We ran r2SCAN+rVV10 on FeCs3Se3 [Cmce] and found that its zz component of the Fe electric-field-gradient tensor in its principal axis system is 3.23 ×10²¹ V/m² and its (Vxx − Vyy)/Vzz at the Fe site is 0.65.